At the rev-vdW-DF2 level, Ir(acac)(CO)2 adsorbed on the (211) surface of Ir precovered by B at 2.2 per nm² (1.82 nm² cell, acac: acetylacetonate) shows a longest Ir–C bond in the adsorbed species of 2.12 Å.